| crystal | system | theory | smallest-magnitude principal value of the ¹⁷O hyperfine tensor [MHz] | ¹⁷O principal hyperfine coupling constant (middle by magnitude) [MHz] | ¹⁷O A-tensor eigenvalue of largest magnitude [MHz] | core spin-polarisation contribution to A_iso(¹⁷O) [MHz] |
|---|---|---|---|---|---|---|
| m-HfO2 | Mo-on-Hf substitution, charge -1, spin 3/2, about C1 symmetry, nucleus: O with 2 Hf at 2.00 to 2.11 Å and 1 Mo at 2.02 Å, 2.02 Å from the atom with the most spin | HSE06 | -0.13 | -1.08 | 5.00 | 1.47 |
| corundum (Al2O3) | vacancy–F defect pair (V_Al–F_O), charge 0, spin 1, about C1 symmetry, nucleus: O with 4 Al at 1.86 to 2.07 Å, 2.29 Å from the atom with the most spin | HSE06 | -4.80 | -4.91 | -41.8 | 10.1 |